Simulation summary

transition-state theory on optB88-vdW//r²SCAN+rVV10 run on β-Si3N4(0001) with 6.0 OH and 6.0 NH per nm², reaction O-H* + HfCl4 → O-HfCl3* + HCl at a full inhibitor layer of bis(dimethylamino)dimethylsilane (bound by SiMe2(NMe2)2 + H* → SiC4H12N* + C2H7N; 2.0 per nm²), less one molecule per cell,, 1.50 nm² cell, gas at 10 Pa (remark: not checked against measurements; from a constrained structure, not a true saddle; the slab has a lower form; with estimated vibrations) finished: Arrhenius activation energy of the reaction from the adsorbed state (250 °C) = 1.45 eV, log10 of the rate constant of the reaction from the adsorbed state in s⁻¹ (250 °C) = -0.9, log10 of the reaction probability per collision (250 °C) = -2.2
transition-state theory on optB88-vdW//r²SCAN+rVV10 run on amorphous HfO2 with 6.7×10¹⁴ OH/cm², reaction O-H* + PH2(tBu) → O-PH(tBu)* + H2 (PH2(tBu) = (tert-butyl)phosphine), A = 1.19 nm², P = 10 Pa (remark: r2SCAN+rVV10 missed its lab check on sticking probabilities; one patch of a glass that a learned potential made; other bonds change too; with estimated vibrations) finished: Arrhenius activation energy of the reaction from the adsorbed state (250 °C) = 2.15 eV, log10 of the rate constant of the reaction from the adsorbed state in s⁻¹ (250 °C) = -9.1, log10 of the reverse rate constant in s⁻¹ (250 °C) = 7.2, log10 of the reaction probability per collision (250 °C) = -16.8
transition-state theory on r²SCAN+rVV10 run on TiN(111), with a full layer of O in the places of the next N, and H on one O in three, reaction O-H* + MoF6 → O-MoF5* + HF, 0.93 nm² cell, gas at 10 Pa (remark: this method missed its lab check on sticking probabilities; includes a rearrangement of the surface) finished: Arrhenius activation energy of the reaction from the adsorbed state (250 °C) = 1.05 eV, log10 of the prefactor of the reaction from the adsorbed state in s⁻¹ (250 °C) = 11.5, log10 of the rate constant of the reaction from the adsorbed state in s⁻¹ (250 °C) = 1.3
transition-state theory on r²SCAN+rVV10 run on bare Ru(0001), reaction Ru(EtCp)2 → C14H17Ru* + H* (by C-H scission; Ru(EtCp)2 = bis(ethylcyclopentadienyl)ruthenium) at a full inhibitor layer of isopropanol (bound by iPrOH → C3H7O* + ½ H2; 3.8 per nm²), 1.57 nm² cell, gas at 10 Pa (remark: not checked against measurements; an unconfirmed saddle; the inhibitors move aside, over an unknown barrier; with estimated vibrations) finished: Arrhenius activation energy of the reaction from the adsorbed state (250 °C) = 0.55 eV, log10 of the prefactor of the reaction from the adsorbed state in s⁻¹ (250 °C) = 12.8, log10 of the rate constant of the reaction from the adsorbed state in s⁻¹ (250 °C) = 7.6, log10 of the reverse rate constant in s⁻¹ (250 °C) = 6.8, log10 of the reaction probability per collision (250 °C) = -5.6
transition-state theory on rev-vdW-DF2//r²SCAN+rVV10 run on bare Mo(110), reaction Mo(cht)(CO)3 → Mo(cht)(CO)2* + CO* (Mo(cht)(CO)3 = tricarbonyl(cycloheptatriene)molybdenum) at a full inhibitor layer of 3-hexyne (bound by hexyne → C6H9* + ½ H2; 3.3 per nm²), 1.54 nm² cell, gas at 10 Pa (remark: not checked against measurements; a spectator ligand has slipped on or left its metal; an unconfirmed saddle; with estimated vibrations) finished: Arrhenius activation energy of the reaction from the adsorbed state (250 °C) = 2.28 eV, log10 of the rate constant of the reaction from the adsorbed state in s⁻¹ (250 °C) = -12.3, log10 of the reverse rate constant in s⁻¹ (250 °C) = -6.7, log10 of the reaction probability per collision (250 °C) = -25.7
transition-state theory on rev-vdW-DF2//r²SCAN+rVV10 run on bare Cu(111), reaction HfCl4 → HfCl3* + Cl* at a full inhibitor layer of 1,2,4-triazole (bound by triazole → C2H2N3* + ½ H2; 5.4 per nm²), less one molecule per cell,, 1.48 nm² cell, gas at 10 Pa (remark: not checked against measurements; the inhibitors move aside, over an unknown barrier; with estimated vibrations) finished: Arrhenius activation energy of the reaction from the adsorbed state (250 °C) = 0.20 eV, log10 of the rate constant of the reaction from the adsorbed state in s⁻¹ (250 °C) = 11.2, log10 of the reverse rate constant in s⁻¹ (250 °C) = 11.3, log10 of the forward rate per site in s⁻¹, ignoring the reverse reaction (250 °C) = 4.1
transition-state theory on ωB97M-V//r²SCAN+rVV10 run on dried amorphous SiO2, with strained, exposed Si and 1.4 free OH per nm², reaction Si3H8 → SiH(SiH3)2* + H* (opening one of the surface's Si-O bonds), 1.45 nm² cell, gas at 10 Pa (remark: r2SCAN+rVV10 missed its lab check on sticking probabilities; one patch of a glass that a learned potential made; the slab has a lower form) finished: Arrhenius activation energy of the reaction from the adsorbed state (250 °C) = 0.55 eV, log10 of the rate constant of the reaction from the adsorbed state in s⁻¹ (250 °C) = 6.3, log10 of the reverse rate constant in s⁻¹ (250 °C) = -3.8, log10 of the forward rate per site in s⁻¹, ignoring the reverse reaction (250 °C) = -1.2
transition-state theory on r²SCAN+rVV10 run on amorphous Al2O3 with 7.2×10¹⁴ OH/cm², reaction O-H* + Mo(PhEt)2 → O-Mo(PhEt)(PhEt·H)* (Mo(PhEt)2 = bis(ethylbenzene)molybdenum), A = 2.22 nm², P = 10 Pa (remark: this method missed its lab check on sticking probabilities; a lower path may exist; one patch of a glass that a learned potential made; other bonds change too; the slab has a lower form) finished: Arrhenius activation energy of the reaction from the adsorbed state (250 °C) = 1.30 eV, log10 of the prefactor of the reaction from the adsorbed state in s⁻¹ (250 °C) = 12.0, log10 of the rate constant of the reaction from the adsorbed state in s⁻¹ (250 °C) = -0.6, log10 of the reverse rate constant in s⁻¹ (250 °C) = 2.8, log10 of the forward rate per site in s⁻¹, ignoring the reverse reaction (250 °C) = -4.8
transition-state theory on rev-vdW-DF2//r²SCAN+rVV10 run on W (110), bare, reaction CF3COOH → C2OF3* + O* + H* (in which further bonds part too), A = 1.13 nm², P = 10 Pa (remark: this method missed its lab check on sticking probabilities) finished: Arrhenius activation energy of the reaction from the adsorbed state (250 °C) = 0.44 eV, log10 of the rate constant of the reaction from the adsorbed state in s⁻¹ (250 °C) = 9.1, log10 of the reaction probability per collision (250 °C) = 0.0
transition-state theory on optB88-vdW//r²SCAN+rVV10 run on Cu2O(100) with a bridging OH density of 5.6 nm⁻², as a model of the native oxide on Cu, reaction O-H* + MoCl5 → O-MoCl4* + HCl at a full inhibitor layer of (dimethylamino)trimethylsilane (bound by SiMe3(NMe2) + H* → SiC3H9* + C2H7N; 2.8 per nm²), less one molecule per cell,, A = 1.43 nm², P = 10 Pa (remark: not checked against measurements; with estimated vibrations) finished: Arrhenius activation energy of the reaction from the adsorbed state (400 °C) = 0.82 eV, log10 of the rate constant of the reaction from the adsorbed state in s⁻¹ (400 °C) = 6.8, log10 of the reverse rate constant in s⁻¹ (400 °C) = 8.9, log10 of the reaction probability per collision (400 °C) = 0.0